DFT results

According to HSE, Au2 V1 (Cmcm, orthorhombic) ((010) biaxial strain, ε = +3.6%) has a calculated bandgap energy of 0.00 eV.